[rev-vdW-DF2] reaction HI* → H* + I* on Al/Cu-terminated η2-CuAl(001) (axes b < c < a) (remark: the saddle is mainly another motion than the bond's breaking): d_TS(I-H), breaking bond = 1.65 angstrom, modulus of the imaginary harmonic frequency of the transition structure on a rigid slab = 29 cm-1, net atomic Bader charges summed over the adsorbate in the transition state = -0.05 e, zero-point energy contribution to the forward activation barrier = -0.01 eV